DFT results

Formula; Symmetry; Method; Remark; net magnetization [μB/atom]
Ba2NiAs2; Cmcm; DFT (r2SCAN); -; 0.00
FePdSnGeS4; P21; r2SCAN+rVV10; -; 0.00
Ge3Se4; P3; r2SCAN+rVV10; -; 0.00
NiAl2O5; P21/m; r2SCAN+U; -; 0.00
CuAl; P213; DFT (r2SCAN); -; 0.00
Ga2Ge7; Pmma; DFT-PBEsol; -; 0.00
SrLa2CoO6; Cmcm; r2SCAN+U; -; 0.00
BaAuBi; F-43m; vdW-DF-cx; -; 0.00
YAu2O4; C2/c; DFT (r2SCAN); -; 0.00
YPaZr2O8; I-4; DFT (r2SCAN); -; 0.00
HfGe2N4; P2/m; DFT (r2SCAN); -; 0.00
Ca2Al5F19; P21/m; DFT (r2SCAN); -; 0.00
Sc2TiSi; I-4; DFT (r2SCAN); the magnetic order is undecided; 0.00
Zn4MoO7; R3; DFT (r2SCAN); -; 0.00
SrLa2NiTe5; P4/nmm; DFT (r2SCAN); -; 0.00
Ti2AuZnSb3; Cm; r2SCAN+rVV10; -; 0.00
W2SiO6; Cm; r2SCAN+rVV10; -; 0.00
Cu2Pd3Te4; P4mm; r2SCAN+rVV10; -; 0.00
CrFeGe; Pnma; DFT (r2SCAN); -; 0.00
CuZn3O3; P3m1; DFT (r2SCAN); -; 0.00
Nb2Te5; Pnma; r2SCAN+rVV10; -; 0.00
Hg2PoS; F-43m; r2SCAN+rVV10; -; 0.00
EuPtTiTe5; Pm; DFT (r2SCAN); the magnetic order is undecided; 0.88
Al2TiTe5; Cmcm; r2SCAN+rVV10; -; 0.00